DFT results

formula & system & theory & remark & ¹⁷O NMR quadrupolar coupling parameter C_Q [MHz] & quadrupolar asymmetry parameter η$_{Q}$ \\
\hline
low-density amorphous InGaZnO$_{4}$ (5.24 g/cm³) & O atom (bonded to 2 In and 2 Zn; 3.67 Å from the defect) at an O vacancy (charge 0; the missing O was bonded to 2 In and 2 Zn; nearest metals In at 1.7 Å, Zn at 1.9 Å, In at 2.1 Å, Zn at 2.1 Å and Ga at 3.4 Å) & DFT-r2SCAN & such values missed their lab check; a learned potential made the glass; the sign means little, as η is near 1 & 2.48 & 0.91 \\